{"formula": "MgAuZn2", "sg": "I4/mmm", "case": "(100) surface, 6.0 Å film", "xc": "r²SCAN", "remark": "doubtful", "density of states within about 0.2 eV of the Fermi level [states/eV per atom]": 0.406}
{"formula": "MoCu3Se4", "sg": "P-43m, no. 215", "case": "S_Se, 1 in 16", "xc": "HSEsol", "density of states within about 0.4 eV of the Fermi level [states/eV per atom]": 0.585}
{"formula": "Ti5Al11", "sg": "Pmm2, no. 25", "case": "Zn_Al (site 2 of 11), 4.55% Zn", "xc": "r²SCAN", "lattice constant a [Å]": 2.847, "lattice constant b [Å]": 4.618, "lattice constant c [Å]": 19.58, "mean distance from the doped site to its 12 nearest neighbours [Å]": 2.827, "change in volume per atom [%]": -0.307}
{"formula": "Pd2Si", "sg": "P31m, no. 157", "case": "Fe_Pd (11-fold site), 1 in 18", "xc": "r²SCAN", "density of states within about 0.4 eV of the Fermi level [states/eV per atom]": 0.245, "spin polarisation near the Fermi level [%]": -21.46, "net spin moment of the cell [μB]": 2.476, "largest spin moment on one atom [μB]": 2.638}